Crystal & Symmetry & Case & Functional & Remark & Result \\
\hline
2H-AlN & - & Cr on the Al site (CrAl), charge 0, spin 3/2, about Cs symmetry, nucleus: Cr with 4 N at 1.95 to 1.98 Å, part of the defect and with the most spin & PBEsol on HSE06 geometries & not checked against measurements & chromium-53 nuclear quadrupole coupling constant (NQCC) -26.8 MHz \\
HfZrO4 & Pc & Cr on Hf's site, polar orthorhombic phase, Hf and Zr in alternate (001) planes, charge -2, spin 2, about C1 symmetry, nucleus: Cr with 5 O at 2.05 to 2.28 Å, part of the defect and with the most spin & PBEsol on HSE06 geometries & not checked against measurements & chromium-53 nuclear quadrupole coupling constant (NQCC) 18.4 MHz \\
Si-I & - & substitutional Zn impurity adjacent to the Cr interstitial (Zn$_\text{Si}$–Cr$_\text{i}$), charge 0, spin 2, about Cs symmetry, nucleus: Cr with 1 Zn at 2.45 Å and 9 Si at 2.54 to 2.84 Å, part of the defect and with the most spin & PBEsol on HSE06 geometries & not checked against measurements & chromium-53 nuclear quadrupole coupling constant (NQCC) 7.51 MHz \\
tetragonal GeO$_2$ & - & Cr on the Ge site (CrGe), charge -1, spin 3/2, about D2h symmetry, nucleus: Cr with 6 O at 1.94 to 1.97 Å, part of the defect and with the most spin & HSE06 & not checked against measurements & chromium-53 nuclear quadrupole coupling constant (NQCC) 4.99 MHz; quadrupole asymmetry parameter 0.01 \\